Calculated properties

HSE06 run on NiRu2Hf3 (P4/mmm, tetragonal) finished: min. optical phonon freq. at Γ (imag. as negative) = 72.81 cm^-1